| Formula | Space group | System | Theory | Remark | Mean atomic volume [A^3/atom] |
|---|---|---|---|---|---|
| PbCdSe2 | R-3m | +3% biaxial strain in the (0001) plane | DFT-r2SCAN | - | 26.8 |
| Pt2GeSi | P4/mmm | - | DFT (LDA) | - | 15.0 |
| Ti2LaLiO6 | I-42m, tetragonal | pressure: 4.5 GPa | RPBE | - | 11.4 |
| HfTiC2 | Pmmn | - | PBEsol+D3(BJ) | - | 10.9 |
| PtPdHf2GeSi | Pmm2, orthorhombic | - | DFT-PBE | - | 19.1 |
| 3R-MoSSe | - | (0001)-plane biaxial strain: +1% | GFN1-xTB (tight binding) | doubtful: it relaxed to a cell whose proportions differ from the given one's by over 8% | 19.1 |
| ordered Al1.75In0.25NP | Cm, monoclinic | (010)-plane biaxial strain: +1% | PET-MAD-S 1.6 (machine-learned potential) | - | 15.5 |
| LuScF6 | P2/m, monoclinic | - | PET-MAD-S 1.6 (machine-learned potential) | - | 12.8 |